DFT results

| formula | symmetry | method | result |
|---|---|---|---|
| GaRuNi<sub>6</sub> | Fmmm | r2SCAN meta-GGA | magnetisation 0.59 T; spin polarisation at Fermi level -48 % |
| LaCuSi | P63/mmc | r2SCAN meta-GGA | field gradient Vzz (La) -4.80 ×10²¹ V/m²; field gradient's asymmetry (La) 0.00; quadrupole coupling size (La) 23.9 MHz; highest NQR line (La) 5.12 MHz; field gradient Vzz (Cu) 9.41 ×10²¹ V/m²; field gradient's asymmetry (Cu) 0.00 |